Simulation summary

compound & space group & case & method & remark & result \\
\hline
CsCl-type RuSi & - & - & RPBE & not checked against measurements & product ρλ of resistivity and mean free path (constant mean free path) 16.9 ×10⁻¹⁶ Ω m² \\
orthorhombic YNiC2 & Amm2 & relaxed using the r2SCAN functional, a the shortest axis and c the longest & LAK & the lattice has imaginary phonons at 295 K in one or more functionals & product ρλ of resistivity and mean free path (constant mean free path, along a) 10.2 ×10⁻¹⁶ Ω m²; product ρλ of resistivity and mean free path (constant mean free path, along b) 34.1 ×10⁻¹⁶ Ω m²; product ρλ of resistivity and mean free path (constant mean free path, along c) 70.3 ×10⁻¹⁶ Ω m²; product ρλ of resistivity and mean free path (constant mean free path, from the conductivity's mean over directions) 21.2 ×10⁻¹⁶ Ω m² \\
cubic BaPtP & P213 & structure optimized with r2SCAN & r²SCAN & - & product ρλ of resistivity and mean free path (constant mean free path) 54.5 ×10⁻¹⁶ Ω m² \\
hexagonal close-packed Tl & - & structure optimized with r2SCAN & r2SCAN + spin-orbit coupling & - & product ρλ of resistivity and mean free path (constant mean free path, along a) 15.5 ×10⁻¹⁶ Ω m²; product ρλ of resistivity and mean free path (constant mean free path, along c) 9.75 ×10⁻¹⁶ Ω m²; product ρλ of resistivity and mean free path (constant mean free path, from the conductivity's mean over directions) 12.9 ×10⁻¹⁶ Ω m² \\
orthorhombic Pd3Te2 & Cmcm & r²SCAN meta-GGA geometry, axes labelled b, c, a from longest to shortest & r²SCAN & - & product ρλ of resistivity and mean free path (constant mean free path, along a) 11.5 ×10⁻¹⁶ Ω m²; product ρλ of resistivity and mean free path (constant mean free path, along b) 21.8 ×10⁻¹⁶ Ω m²; product ρλ of resistivity and mean free path (constant mean free path, along c) 10.2 ×10⁻¹⁶ Ω m²; product ρλ of resistivity and mean free path (constant mean free path, from the conductivity's mean over directions) 13.0 ×10⁻¹⁶ Ω m² \\
monoclinic La4B4Cl5 & C2/m & r2SCAN-relaxed structure, b < c < a & GGA-PBEsol & - & product ρλ of resistivity and mean free path (constant mean free path, from the conductivity's mean over directions) 105 ×10⁻¹⁶ Ω m² \\
cubic YCd3 & Fm-3m & structure optimized with r2SCAN & HSE & - & product ρλ of resistivity and mean free path (constant mean free path) 15.4 ×10⁻¹⁶ Ω m² \\
Ni3Ti-type HfPt3 & - & structure optimized with r2SCAN & HSE & - & product ρλ of resistivity and mean free path (constant mean free path, along a) 96.9 ×10⁻¹⁶ Ω m²; product ρλ of resistivity and mean free path (constant mean free path, along c) 49.7 ×10⁻¹⁶ Ω m²; product ρλ of resistivity and mean free path (constant mean free path, from the conductivity's mean over directions) 73.6 ×10⁻¹⁶ Ω m² \\
rhombohedral Zr2Al4C5 & R-3m & structure optimized with r2SCAN & HSE & - & product ρλ of resistivity and mean free path (constant mean free path, along a) 40.8 ×10⁻¹⁶ Ω m²; product ρλ of resistivity and mean free path (constant mean free path, along c) 99.9 ×10⁻¹⁶ Ω m²; product ρλ of resistivity and mean free path (constant mean free path, from the conductivity's mean over directions) 50.8 ×10⁻¹⁶ Ω m² \\
θ-TaN & P-6m2 & - & r2SCAN (VASP) & not checked against measurements & product ρλ of resistivity and mean free path (constant mean free path, along a) 235 ×10⁻¹⁶ Ω m²; product ρλ of resistivity and mean free path (constant mean free path, along c) 454 ×10⁻¹⁶ Ω m²; product ρλ of resistivity and mean free path (constant mean free path, averaged over directions) 280 ×10⁻¹⁶ Ω m² \\
Heusler AgAuZn2 & - & - & RPBE & not checked against measurements & product ρλ of resistivity and mean free path (constant mean free path) 8.85 ×10⁻¹⁶ Ω m² \\
tetragonal YAu2Si2 & I4/mmm & - & r2SCAN + spin-orbit coupling & not checked against measurements & product ρλ of resistivity and mean free path (constant mean free path, along a) 18.5 ×10⁻¹⁶ Ω m²; product ρλ of resistivity and mean free path (constant mean free path, along c) 15.9 ×10⁻¹⁶ Ω m²; product ρλ of resistivity and mean free path (constant mean free path, averaged over directions) 17.6 ×10⁻¹⁶ Ω m² \\
cubic Laves phase Al2Lu & - & - & r²SCAN & not checked against measurements & product ρλ of resistivity and mean free path (constant mean free path) 14.1 ×10⁻¹⁶ Ω m² \\
orthorhombic CrB4 & Immm & relaxed using the r2SCAN functional, a the shortest axis and c the longest & LAK & the lattice has imaginary phonons at 295 K in one or more functionals & product ρλ of resistivity and mean free path (constant mean free path, along a) 94.6 ×10⁻¹⁶ Ω m²; product ρλ of resistivity and mean free path (constant mean free path, along b) 24.5 ×10⁻¹⁶ Ω m²; product ρλ of resistivity and mean free path (constant mean free path, along c) 28.4 ×10⁻¹⁶ Ω m²; product ρλ of resistivity and mean free path (constant mean free path, from the conductivity's mean over directions) 34.6 ×10⁻¹⁶ Ω m² \\
tr6-CaGe2 & - & structure optimized with r2SCAN & r²SCAN & - & product ρλ of resistivity and mean free path (constant mean free path, along a) 93.8 ×10⁻¹⁶ Ω m²; product ρλ of resistivity and mean free path (constant mean free path, along c) 140 ×10⁻¹⁶ Ω m²; product ρλ of resistivity and mean free path (constant mean free path, from the conductivity's mean over directions) 105 ×10⁻¹⁶ Ω m² \\
orthorhombic LiLaSn2 & Cmcm & relaxed using the r2SCAN functional, c the shortest axis and b the longest & r²SCAN & - & product ρλ of resistivity and mean free path (constant mean free path, along a) 24.2 ×10⁻¹⁶ Ω m²; product ρλ of resistivity and mean free path (constant mean free path, along b) 76.4 ×10⁻¹⁶ Ω m²; product ρλ of resistivity and mean free path (constant mean free path, along c) 25.5 ×10⁻¹⁶ Ω m²; product ρλ of resistivity and mean free path (constant mean free path, from the conductivity's mean over directions) 32.1 ×10⁻¹⁶ Ω m² \\